{"formula": "C", "sg": "Fd-3m", "case": "Sn–H defect pair (Sn_C–H_i), net spin 0 μB at charge +1 and 1 μB at charge 0", "xc": "HISS", "remark": "the pair isn't bound at some charges", "ΔQ in the one-dimensional configuration coordinate diagram (+1/0) [amu^½ Å]": 2.17, "peak atomic displacement for the +1/0 charge-state pair [Å]": 0.76}
{"formula": "4H-SiC", "case": "Al–Al defect pair (AlSi–AlSi), on the quasi-cubic site of Si and the quasi-cubic site of Si, net spin 2 μB at charge 0 and 1 μB at charge -1, in a metastable form at charge -1", "xc": "DD-r2SCAN", "remark": "the spin is unsure", "ΔQ in the one-dimensional configuration coordinate diagram (0/-1) [amu^½ Å]": 0.36, "peak atomic displacement for the 0/-1 charge-state pair [Å]": 0.03}
{"formula": "h-BN", "sg": "P63/mmc", "case": "vacancy of B, net spin 1 μB at charge -2 and 0 μB at charge -3, in a metastable form at charge -3", "xc": "DFT (r2SCAN)", "remark": "an unsure charge correction", "ΔQ in the one-dimensional configuration coordinate diagram (-2/-3) [amu^½ Å]": 2.43, "peak atomic displacement for the -2/-3 charge-state pair [Å]": 0.38}
{"formula": "rutile SnO2", "sg": "P42/mnm", "case": "substitutional Pd on the Sn site (PdSn), net spin 1 μB at charge +1 and 0 μB at charge 0", "xc": "hybrid DFT (HSE06)", "ΔQ in the one-dimensional configuration coordinate diagram (+1/0) [amu^½ Å]": 2.33, "peak atomic displacement for the +1/0 charge-state pair [Å]": 0.12}
{"formula": "baddeleyite (ZrO2)", "case": "substitutional Cl on the O site (ClO), on the O site with 3 Zr neighbours at a mean 2.09 Å, net spin 0 μB at charge +3 and 1 μB at charge +2, in a metastable form at charge +2", "xc": "hybrid DFT (HSE06)", "remark": "it has rearranged away from the named sites; the same atoms are lower as another defect; one charge is never the lowest (negative U)", "ΔQ in the one-dimensional configuration coordinate diagram (+3/+2) [amu^½ Å]": 5.74, "peak atomic displacement for the +3/+2 charge-state pair [Å]": 0.77}
{"formula": "zinc-blende InP", "sg": "F-43m", "case": "substitutional Pd on the In site (PdIn), net spin 3 μB at charge 0 and 2 μB at charge -1", "xc": "DFT (r2SCAN)", "remark": "the spin is unsure", "ΔQ in the one-dimensional configuration coordinate diagram (0/-1) [amu^½ Å]": 2.61, "peak atomic displacement for the 0/-1 charge-state pair [Å]": 0.10}
{"formula": "ordered Hf0.5Zr0.5O2", "sg": "Pc", "case": "oxygen divacancy (VO–VO), on the O site with 2 Hf + 2 Zr neighbours at a mean 2.19 Å and the O site with 2 Hf + 2 Zr neighbours at a mean 2.19 Å, net spin 1 μB at charge -1 and 0 μB at charge -2, in a metastable form at charge -2", "xc": "DFT (r2SCAN)", "remark": "one charge is never the lowest (negative U)", "ΔQ in the one-dimensional configuration coordinate diagram (-1/-2) [amu^½ Å]": 1.97, "peak atomic displacement for the -1/-2 charge-state pair [Å]": 0.12}
{"formula": "monoclinic HfO2", "sg": "P21/c", "case": "Nb–Si defect pair (NbHf–SiHf), net spin 2 μB at charge -1 and 1 μB at charge -2, in a metastable form at charge -2", "xc": "DFT (r2SCAN)", "ΔQ in the one-dimensional configuration coordinate diagram (-1/-2) [amu^½ Å]": 2.17, "peak atomic displacement for the -1/-2 charge-state pair [Å]": 0.11}
{"formula": "O_i near a-Al2O3 on β-Ga2O3(-201)", "case": "4.2 Å into the β-Ga2O3 from interface 1, bonded to 2 O at charge +2, bonded to 3 Ga at charge -2", "xc": "hybrid DFT (HSE06)", "remark": "one site in one model; not converged with the cell's size; this method missed its lab check; includes rebonding", "ΔQ = (Σ mi ΔR_i²)^½ between charge states 0 and -2 [amu^½ Å]": 9.0}
{"formula": "nitrogen substituting for oxygen near the interface of amorphous SiO2 on amorphous InGaZnO4", "case": "0.3 Å into the amorphous SiO2 from interface 1, at a site bonded to 1 In + 1 Si + 1 Zn", "xc": "hybrid DFT (HSE06)", "remark": "one site in one model; includes a wider rearrangement of the stack; not converged with the cell's size; an unsure charge correction; its depth differs with its charge; this method missed its lab check; includes rebonding", "ΔQ = (Σ mi ΔR_i²)^½ between charge states +5 and +1 [amu^½ Å]": 45.0}
{"formula": "theta-Al2O3", "case": "substitutional Si on the Al site (SiAl), on the Al site with 4 O neighbours at a mean 1.77 Å, net spin 1 μB at charge 0 and 0 μB at charge -1", "xc": "DD-r2SCAN", "remark": "one charge is never the lowest (negative U)", "ΔQ in the one-dimensional configuration coordinate diagram (0/-1) [amu^½ Å]": 1.72, "peak atomic displacement for the 0/-1 charge-state pair [Å]": 0.15}
{"formula": "O interstitial near the interface of SiO2 and Si0.5Ge0.5(001) strained to Si", "case": "0.3 Å into the amorphous SiO2 from interface 1, bonded to 2 Si at charge 0, bonded to 2 Si at charge -2", "xc": "hybrid DFT (HSE06)", "remark": "one site in one model; a metastable level; its rebonding leaves an atom further out short of a bond; this method missed its lab check", "ΔQ = (Σ mi ΔR_i²)^½ between charge states -1 and -2 [amu^½ Å]": 3.1}
{"formula": "wurtzite ZnO", "case": "substitutional Pt on the Zn site (PtZn), net spin 2 μB at charge +2 and 1 μB at charge +1", "xc": "DFT (r2SCAN)", "remark": "the spin is unsure", "ΔQ in the one-dimensional configuration coordinate diagram (+2/+1) [amu^½ Å]": 6.76, "peak atomic displacement for the +2/+1 charge-state pair [Å]": 0.34}
{"formula": "wurtzite AlN", "sg": "P63mc", "case": "P on N's site, net spin 1 μB at charge +1 and 0 μB at charge 0", "xc": "DD-r2SCAN", "ΔQ in the one-dimensional configuration coordinate diagram (+1/0) [amu^½ Å]": 1.55, "peak atomic displacement for the +1/0 charge-state pair [Å]": 0.23}
{"formula": "α-quartz SiO2", "case": "Ge–vacancy defect pair (GeSi–VO), net spin 1 μB at charge -1 and 0 μB at charge -2", "xc": "HISS", "remark": "the same atoms are lower as another defect", "ΔQ in the one-dimensional configuration coordinate diagram (-1/-2) [amu^½ Å]": 4.52, "peak atomic displacement for the -1/-2 charge-state pair [Å]": 0.46}
{"formula": "hexagonal La2O3", "sg": "P-3m1", "case": "C on O's site, net spin 1 μB at charge +1 and 2 μB at charge 0, in a metastable form at charge +1", "xc": "DD-r2SCAN", "remark": "one charge is never the lowest (negative U); a lower electronic state was found", "ΔQ in the one-dimensional configuration coordinate diagram (+1/0) [amu^½ Å]": 2.50, "peak atomic displacement for the +1/0 charge-state pair [Å]": 0.11}